Computed values

monoclinic Mg<sub>2</sub>Nb<sub>2</sub>O<sub>7</sub>(010) surface in C2/m, 13.1 Å film
functional: vdW-DF-C09
conduction band minimum below the vacuum level: 3.3 eV

TiSiC2 in P-4m2, (100) surface, 11.1 Å film
functional: DFT (PBEsol)
conduction band minimum below the vacuum level: 4.0 eV